Q: What does LDA give for a sheet of YTeBr (space group Pmmn) (1 layer)?
A: The cleavage energy is 0.20 J/m².

Task: estimate the vdW-DF-cx result for the (001) surface of SrPdIn (space group Pnma) (8.5 Å film).
Answer: density of states within about 0.2 eV of the Fermi level 0.620 states/eV per atom